We ran HSE06 on a Fe atom occupying a Cu lattice site in Au3Cu2 intermetallic (No. 139) (1 out of 10) and found that its density of states N(E) averaged over approximately EF ± 0.4 eV is 0.267 states/eV per atom, its spin polarization ratio near the Fermi energy is -16.75 %, its net magnetic moment of the simulation cell (spin only) is 3.427 μ_B and its highest spin moment of any atom is 3.403 μ_B.

When a neutral N vacancy (site 3 of 4) in vanadium molybdenum nitride V3Mo5N8 (No. 10) (32 atoms per supercell) is calculated with PBEsol, the density of states N(E) averaged over approximately EF ± 0.4 eV is 0.436 states/eV per atom.

When the barium aluminum germanide BaAlGe (No. 194) is calculated with HSE03, the density of states N(E) averaged over approximately EF ± 0.4 eV is 0.438 states/eV per atom.

We ran PBEsol on the tantalum molybdenum carbide TaMoC2 (No. 143) and found that its density of states N(E) averaged over approximately EF ± 0.4 eV is 0.313 states/eV per atom.

We ran PBEsol on a Ge atom occupying an In lattice site in Gd4RhIn intermetallic (No. 216) (1 out of 4) and found that its density of states N(E) averaged over approximately EF ± 0.4 eV is 1.533 states/eV per atom, its spin polarization ratio near the Fermi energy is -39.94 %, its net magnetic moment of the simulation cell (spin only) is 115.7 μ_B and its highest spin moment of any atom is 7.160 μ_B.

We ran PBEsol on a neutral O interstitial in BaNi4Au8 intermetallic (No. 139) (26 atoms per supercell) (remark: doubtful: it relaxed to a cell whose proportions differ from the given one's by over 8%) and found that its density of states N(E) averaged over approximately EF ± 0.4 eV is 0.821 states/eV per atom.

We ran HSE06 on a Pt atom occupying a Cu lattice site in ZrRh2Cu intermetallic (No. 123) (1 out of 8) (remark: doubtful) and found that its density of states N(E) averaged over approximately EF ± 0.4 eV is 0.538 states/eV per atom.

We ran PBEsol on Pd substituting for Cu (site 1 of 2) in Ag3Cu4 (R3) (1 in 16) and found that its density of states N(E) averaged over approximately EF ± 0.4 eV is 0.291 states/eV per atom.

When ZrTi2Ni9 intermetallic (No. 166) is calculated with HSE06, the density of states N(E) averaged over approximately EF ± 0.4 eV is 0.186 states/eV per atom.

We ran vdW-DF3-opt1 on a neutral Rh vacancy (site 2 of 3) in La2Rh4ZnGa3 intermetallic (No. 115) (30 atoms per supercell) and found that its density of states N(E) averaged over approximately EF ± 0.4 eV is 0.563 states/eV per atom.

We ran PBEsol+SOC on LaPd3RhHg intermetallic (No. 160) and found that its density of states N(E) averaged over approximately EF ± 0.4 eV is 0.804 states/eV per atom.

When the tantalum niobium molybdenum phosphide TaNbMo2P4 (No. 156) is calculated with PBEsol, the density of states N(E) averaged over approximately EF ± 0.4 eV is 0.396 states/eV per atom.